First-principles data

FeGaIn intermetallic (space group Pmmm)
functional: GGA-PBEsol
remark: doubtful
degree of spin polarisation around E_F: -11.79 %

Co5Ag3 (space group Pmm2)
functional: r²SCAN
degree of spin polarisation around E_F: -63.17 %
largest local magnetic moment (spin contribution): 2.040 Bohr magnetons

MoIrCo6 (space group P4/mmm)
functional: GGA-PBEsol
remark: doubtful
degree of spin polarisation around E_F: 6.17 %

MoSn₂S₂Se₄ (space group C2/m)
functional: rev-vdW-DF2
remark: doubtful
degree of spin polarisation around E_F: 18.76 %

CdCeCu2 (space group P63/mmc)
functional: MS1
remark: doubtful
degree of spin polarisation around E_F: 41.35 %

CeYAu₄In₂ intermetallic (space group P4/mmm)
functional: r²SCAN
degree of spin polarisation around E_F: 23.92 %

LaSm₃N₄ (lanthanum samarium nitride) (space group Pm3̄m), -2.4% axial strain in the [110] direction
functional: r²SCAN
degree of spin polarisation around E_F: 99.51 %
largest local magnetic moment (spin contribution): 5.059 Bohr magnetons
strain energy: 6.340 meV atom⁻¹
longitudinal stress in uniaxial tension (+) or compression (−): -5.105 GPa

Fe3Ni2 (space group I4/mmm)
functional: GGA-PBEsol
remark: doubtful
degree of spin polarisation around E_F: -28.22 %

V₉O₁₇ (vanadium oxide) (space group P1̄), (001) plane strained biaxially by +0.75%
functional: LDA
degree of spin polarisation around E_F: 67.18 %

CsIrF₆ (cesium iridium fluoride) (space group R3̄m), +1.5% axial strain in the [0001] direction
functional: vdW-DF-C09
degree of spin polarisation around E_F: -100 %
largest local magnetic moment (spin contribution): 1.167 Bohr magnetons

RuCo₂NiRhAl₅ (space group Amm2)
functional: r²SCAN
degree of spin polarisation around E_F: 28.96 %
largest local magnetic moment (spin contribution): 0.468 Bohr magnetons

MnTiVO₄ (manganese titanium vanadium oxide) (space group Cm)
functional: r²SCAN
degree of spin polarisation around E_F: -18.20 %
largest local magnetic moment (spin contribution): 4.359 Bohr magnetons